DFT results

## SrRhP (P213)
r2SCAN results
unscreened Drude plasma energy: 2.42 eV
energy of the lowest plasmon mode: 13.93 eV
solar absorptivity of the opaque material: 49 %
daylight transmittance of a 10 nm film: 28 %
interband ε2 averaged over 800–2500 nm: 27

## Ba₄SrGa₅Sn (P-6m2, #187)
r2SCAN results
unscreened Drude plasma energy: 2.49 eV
lowest of the three principal unscreened plasma energies: 1.86 eV
energy of the lowest plasmon mode: 10.39 eV
solar absorptivity of the opaque material: 49 %
daylight transmittance of a 10 nm film: 24 %
width of the hyperbolic region: 0.00 eV

## LaYIn₆ (P4/mmm, #123)
r2SCAN results
unscreened Drude plasma energy: 5.78 eV
energy of the lowest plasmon mode: 12.03 eV
plasmonic quality factor −ε1/ε2 at 633 nm: 0.73
solar absorptivity of the opaque material: 29 %
daylight transmittance of a 10 nm film: 19 %
width of the hyperbolic region: 0.00 eV

## Ta₃Mo₂Mn (Cmmm, #65)
r2SCAN results
unscreened Drude plasma energy: 6.21 eV
lowest of the three principal unscreened plasma energies: 6.00 eV
energy of the lowest plasmon mode: 15.33 eV
solar absorptivity of the opaque material: 37 %
daylight transmittance of a 10 nm film: 19 %
width of the hyperbolic region: 0.00 eV

## FePdGa₂ (P4/mmm, #123)
r2SCAN results
unscreened Drude plasma energy: 4.23 eV
lowest of the three principal unscreened plasma energies: 2.85 eV
energy of the lowest plasmon mode: 18.56 eV
solar absorptivity of the opaque material: 46 %
daylight transmittance of a 10 nm film: 21 %
width of the hyperbolic region: 0.00 eV

## Tc₆PdPt (P-6m2, #187)
r2SCAN results
unscreened Drude plasma energy: 5.44 eV
lowest of the three principal unscreened plasma energies: 5.02 eV
energy of the lowest plasmon mode: 11.44 eV
solar absorptivity of the opaque material: 34 %
daylight transmittance of a 10 nm film: 7 %
width of the hyperbolic region: 0.00 eV

## Ir₃CuGa₄ (I4/mmm, #139)
r2SCAN results
unscreened Drude plasma energy: 4.09 eV
lowest of the three principal unscreened plasma energies: 3.18 eV
energy of the lowest plasmon mode: 19.55 eV
plasmonic quality factor −ε1/ε2 at 633 nm: 0.25
solar absorptivity of the opaque material: 43 %
daylight transmittance of a 10 nm film: 25 %

## La₃Ni₄Ga₄ (I-43m, #217)
r2SCAN results
unscreened Drude plasma energy: 2.43 eV
energy of the lowest plasmon mode: 13.27 eV
plasmonic quality factor −ε1/ε2 at 633 nm: 0.01
solar absorptivity of the opaque material: 44 %
daylight transmittance of a 10 nm film: 22 %
interband ε2 averaged over 800–2500 nm: 34